First-principles data

[DFT (PBE)] FeCo4 (I4/mmm): DOS near EF (about ±0.4 eV) = 1.082 states/eV per atom, DOS spin polarization near EF = -58.47 %, maximum atom-resolved spin moment = 2.563 Bohr magnetons
[DFT (PBE)] HfZr (R-3m), Sc at the Hf position, Sc doping level: 12.5%: DOS near EF (about ±0.4 eV) = 1.502 states/eV per atom
[revPBE] PdNiGeSi (Pm), Bi at the Ge position (next to 2 Ge, 2 Ni and 4 Pd), substituted fraction x = 1/8: DOS near EF (about ±0.4 eV) = 0.315 states/eV per atom
[r2SCAN meta-GGA] Ba2TiRuO6 (Fm-3m), Ta substituting for Ti, 1 in 4: DOS near EF (about ±0.4 eV) = 0.235 states/eV per atom, DOS spin polarization near EF = -95.55 %, net spin magnetization integrated over the cell = 7 Bohr magnetons, maximum atom-resolved spin moment = 1.020 Bohr magnetons